[PET-OMat-S (machine-learned potential)] palladium nickel platinum silicide Pd2Ni2PtSi3 (Pm, #6): volume = 14.0 A^3/atom